Simulation summary

Within PET-MAD-S 1.6 (machine-learned potential), Cu6InBi [Pmm2] (remark: without LO-TO splitting) is found to have a maximum zone-center phonon frequency (no LO-TO splitting) of 208 1/cm. Within PET-OMat-S (machine-learned potential), WMo3Ru12 [Pmm2] (-1% uniaxial strain along [001]) is found to have a V/N of 14.2 A^3/atom.